crystal, symmetry, case, functional, calculated band gap [eV], measured
In4PNSb2, R3m, -, GGA-PBEsol, 0.0, -
As2Te5, Fdd2, -, rev-vdW-DF2, 0.2, -
Al2CO, R-3m, (11-20) plane strained biaxially by +1%, LMBJ, 1.7, -
SbS2, C2/m, "+1% biaxial strain in the (001) plane, other dimensions held", LDA, 0.4, -
Ni6BSi2, P-62m, -, HSE, 0.0, -
La2AgSi, Fm-3m, -, optB88-vdW, 0.0, -
half-Heusler TiPtGe, F-43m, external pressure of 5 GPa, HSE12s, 1.5, -
ordered Sr0.5Ca0.5RuSi0.25Ge0.75, I4mm, -, PBEsol+DMFT, 0.0, -
Sb3AlNAs3, Cm, +3% biaxial strain in the (001) plane, GGA-PBEsol, 0.0, -
MgIn2SiO6, R3, -, B3LYP, 4.4, -
Ti2ZnGa, I4/mmm, -, HSE12, 0.0, -
ordered Al0.4In0.2Ga0.4As, Cm, -, mBJ, 1.6, -
Y2ZrCu3, P-3m1, -, BLYP, 0.0, -
In6WO12, R-3, uniaxial [0001] strain of -2.4%, PBE0, 4.5, -
Ir3Li, P4/mmm, keeping the Ir3Zn lattice, MN12-SX, 0.0, -
CaAgPO4, I-4, -, HSE, 4.0, -
InGa4P2Bi3, R3m, -, rev-vdW-DF2, 0.0, -
Zr3TeS3Se2, Cm, -, rVV10, 0.0, -
Rh2CuAl, P4mm, -, LDA (VWN), 0.0, -
CaScSb, P4/nmm, -, HSE12s, 0.0, -
CoNiTe4, P21/c, -, rSCAN, 0.0, -
ordered Cs0.5Rb1.5PtH2, Amm2, -, HSE, 1.9, -
ZrPt6Al, P4/mmm, -, LDA, 0.0, -
Sc3HfTa2P6, C2/m, -, HSE, 0.0, -
Ba2MgH6, P-3m1, on the lattice of Sr2MgH6, PBEsol+D3(BJ), 2.6, -
cubic spinel Ge3N4, -, uniaxial [001] strain of -1%, evGW0@PBEsol, 3.2, -
WO3, P21/c, -, LDA, 1.4, "WO3 (phase not stated): band gap = 2.8 eV (indirect, approximate)"
CaAl2La, Fm-3m, -, OFR2, 0.0, -
chalcostibite CuSbS2, -, -, GW (G0W0 from r2SCAN), 1.1, band gap = 1.5 eV
BaCdAl2Si, Imm2, -, SCAN+rVV10, 0.0, -
HfZrCo2Zn, Imm2, uniaxial [010] strain of +0.75%, revTPSS, 0.0, -
B3 BeS, -, (110) plane strained biaxially by +2%, sX-LDA, 3.5, unstrained BeS (F-43m): band gap = 5.5 eV